{"formula": "LaYSbTe", "sg": "R3m", "case": "Bi substituting for Sb, 1 in 7", "xc": "DFT-r2SCAN", "energy of substitution [eV]": 0.60}
{"formula": "B4La2Rh5", "sg": "Fmmm", "case": "Pt incorporated on the Rh sublattice (Pt_Rh) (site 1 of 3), 1 in 15", "xc": "r²SCAN+rVV10", "electronic density of states near the Fermi level (within about 0.4 eV) [states/eV per atom]": 0.357}
{"formula": "Ca2CuPt3", "sg": "R-3m", "case": "neutral Ca-site vacancy (V_Ca), 24-atom cell, from the pure elements", "xc": "DFT-PBEsol", "formation energy [eV]": 2.41}
{"formula": "GaNiO6Sn2", "sg": "R3", "xc": "DFT-PBEsol", "ΔEf [eV atom⁻¹]": -1.44}
{"formula": "Ag2F5H2(100) surface", "sg": "Immm", "case": "7.1 Å film", "xc": "DFT-r2SCAN", "surface energy per unit area [J/m^2]": 0.35}
{"formula": "Ni3TiZn2(110) surface", "sg": "P4/mmm", "case": "3.8 Å film", "xc": "DFT-r2SCAN", "electronic density of states near the Fermi level (within about 0.2 eV) [states/eV per atom]": 0.743}
{"formula": "NiAs-type STi", "case": "Sc incorporated on the Ti sublattice (Sc_Ti), 1 in 18", "xc": "DFT-PBEsol", "electronic density of states near the Fermi level (within about 0.4 eV) [states/eV per atom]": 0.572}
{"formula": "PtRh2Ru(100) surface", "sg": "I-4m2", "case": "9.5 Å film", "xc": "vdW-DF-cx", "workfunction [eV]": 5.37}
{"formula": "V2Se", "sg": "P4/nmm", "xc": "HSE06+D3(BJ)", "remark": "doubtful: it includes the strain energy of another functional's geometry", "ΔEf [eV atom⁻¹]": -0.52}
{"formula": "CoRhZr2", "sg": "Cmcm", "xc": "BEEF-vdW", "calculated band-gap energy [eV]": 0.00}
{"formula": "Co3Ge2MoSi2", "sg": "P1", "xc": "WC", "electronic density of states near the Fermi level (within about 0.4 eV) [states/eV per atom]": 0.809}
{"formula": "BrK5O2Pd", "sg": "P4/mmm", "case": "neutral Pd-on-Br antisite defect (Pd_Br), 36-atom cell", "xc": "DFT-r2SCAN", "average outward movement of the atoms coordinating the defect site [angstrom]": -0.122, "greatest distance moved by any host atom [angstrom]": 0.160}